First-principles data

amorphous SiO₂ with 4.1 OH per 100 Å² of surface, reaction OH* + triazole → C2H2N3* + H2O (triazole = 1,2,4-triazole), 1.45 nm² of surface per supercell; rev-vdW-DF2//r2SCAN+rVV10 (remark: r2SCAN+rVV10 missed its lab check on barriers; one patch of a glass that a learned potential made; the slab has a lower form); E_TS − E_IS, with the adsorbed state as initial state (IS): 1.32 eV; E_TS − E(separated reactants): 0.15 eV
F-terminated Si(100)-(2×1) (one F per dimer atom), etch step (*Si)2(*SiF)Si• + HCl(g) → (*Si)2(*SiF)SiCl + H(g) (the dangling bond taking Cl from HCl), simulation box with 1.18 nm² in-plane area; RPBE//r2SCAN+rVV10 (remark: r2SCAN+rVV10 missed its lab check on barriers; semilocal DFT tends to lower or remove radicals' barriers); E(TS) − E(adsorbed reactants): 0.78 eV; relative TS energy (separated reactants = 0): 0.92 eV; backward activation energy E_a,b (adsorbed products as reference): 0.22 eV; overall activation barrier including desorption (largest uphill energy difference from any state to a later one): 0.92 eV